r2SCAN+D4 gives 2H-WSe2 a highest principal lattice thermal conductivity (LTC) at 300 K from an r2SCAN phonon BTE calculation of 57.11 W m⁻¹ K⁻¹ and an increase in lattice thermal conductivity on isotopic purification at 300 K (dispersion-corrected r2SCAN) of 7.4 %.